[HSE06-D3(BJ)//r²SCAN+rVV10] hydroxylated α-cristobalite SiO2(101) with 4.9 single silanols per nm², reaction O-H* + Si2H6 → O-SiH3* + SiH4 (first ligand exchange), 1.63 nm² cell (remark: r2SCAN+rVV10 missed its lab check on barriers; a lower path may exist): activation barrier (from the adsorbed state) = 1.76 eV, transition-state energy (relative to the separated reactants) = 1.33 eV, reverse barrier (from the adsorbed products) = 2.59 eV, overall barrier (largest rise from any state to a later one, desorption included) = 1.76 eV
[HSE06-D3(BJ)//r²SCAN+rVV10 with a ωB97M-V cluster correction] Si(100)-(2×1), with one OH and one H on each dimer, and every OH on the same side of the row, reaction O-H* + AlMe3 → O-AlMe2* + CH4 (first ligand exchange), 1.18 nm² cell (remark: r2SCAN+rVV10 missed its lab check on barriers): activation barrier (from the adsorbed state) = 0.82 eV, transition-state energy (relative to the separated reactants) = -0.51 eV, reverse barrier (from the adsorbed products) = 2.10 eV